* V4MnOs5 (space group Amm2): DFT (r2SCAN) average distance from Os to its 8 nearest neighbors 2.628 Å